First-principles data

## transition state in the aqueous oxidation of the Ge-H bond of Ge(GeH3)(SiH3)2-H (a cluster model of SiGe) by H2O2, 3 further explicit waters, etchant at 1 mol/L, one-step oxidation; at this point: Ge-O forms, H-O forms, Ge-H breaks, O-O breaks and H transfer
ωB97M-V/SMD//B3LYP-D4 results
remark: probably too high, as this functional overestimates saddles with a long O-O bond
Ge-H Wiberg bond order (bond to the leaving group): 0.61
intrinsic atomic orbital charge on the central Ge: -0.04 e
intrinsic atomic orbital charge on the leaving H: 0.06 e
Ge-O Wiberg bond order (forming bond): 0.13